Computed values

With ωB97M-V/SMD//B3LYP-D4, we obtain for the aqueous reaction between the HF2⁻ anion and Ge(OH)3-Cl that breaks the Ge–Cl bond (3 added explicit waters, c(etchant) = 1 mol/L, along the associative path) (remark: this method missed its lab check) a Gibbs free energy of activation ΔG‡ at 25 °C for the greatest climb from the reactants or any previously reached minimum of 15.5 kJ/mol and a log10(k_Eyring/s⁻¹) per bond at 25 °C with 1 mol/L etchant of 10.1.